Computed values

Within LAK on r²SCAN geometries, an In atom (bonded to 6 O at 2.05 to 2.32 Å) in a-InGaZnO4 (cooling rate 270 K/ps) (defect-free, melt-quenched sample 6) (remark: such values missed their lab check, which had only other elements; a learned potential made the glass) is found to have a quadrupole coupling C_Q of ¹¹⁵In of 178 MHz.

Within LAK on r²SCAN geometries, an In atom (bonded to 5 O at 2.10 to 2.24 Å) in amorphous In-Ga-Zn oxide (In:Ga:Zn = 5:1:6) (defect-free, quenched sample 1) (remark: such values missed their lab check, which had only other elements; a learned potential made the glass) is found to have a quadrupole coupling C_Q of ¹¹⁵In of 319 MHz.

An In atom (bonded to 5 O; 3.92 Å from the defect) at an O vacancy (charge 0; the missing O was bonded to 1 In and 3 Zn; nearest metals In at 1.9 Å, Zn at 2.0 Å, Zn at 2.5 Å, Zn at 2.6 Å and Zn at 3.3 Å) in amorphous In-Zn mixed oxide with a molar In-to-Zn ratio of 1:2 was studied in LAK on r²SCAN geometries (remark: such values missed their lab check, which had only other elements; a learned potential made the glass; the structure isn't a minimum in HSE06; includes a lasting rearrangement of the glass; the sign means little, as η is near 1), where its quadrupole coupling C_Q of ¹¹⁵In equals 168 MHz.

An In atom (bonded to 5 O; 2.87 Å from the defect) at an O vacancy holding two H (charge +2; as one H on metal and a hydroxyl; the missing O was bonded to 1 In, 1 Ga and 2 Zn; nearest metals Zn at 1.7 Å, Ga at 2.0 Å, Zn at 2.1 Å, In at 3.0 Å and Ga at 3.4 Å) in a-In–Ga–Zn–O with cation ratio In:Ga:Zn = 3:1:2 was studied in LAK on r²SCAN geometries (remark: such values missed their lab check, which had only other elements; a learned potential made the glass; includes a lasting rearrangement of the glass), where its quadrupole coupling C_Q of ¹¹⁵In equals 173 MHz.